Simulation summary

La4O (space group Pm-3m) (-0.8% biaxial strain in the (110) plane) was studied in PET-OMat-S (machine-learned potential) (remark: without LO-TO splitting), where its top optical phonon equals 264 cm-1.

Within r²SCAN+D3(BJ), Sn2SiS2Se4 (space group P3m1) (P = 3 GPa) (remark: without LO-TO splitting) is found to have a top optical phonon of 463 cm-1.

the cadmium zinc telluride CdZn3Te4 (space group R3m) ([11-20] axis strained uniaxially by +3%) was studied in DFT (PBEsol), where its energy relative to the unstrained cell equals 4.391 meV/atom and its uniaxial stress, positive in tension equals 1.577 GPa.

InScCu2S3Te (space group P1) was studied in HSE06 hybrid DFT (remark: doubtful: it includes the strain energy of another functional's geometry), where its energy of mixing from Cu2In2S3Te and Cu2Sc2S3Te in the C2 structure equals 39.27 meV/atom.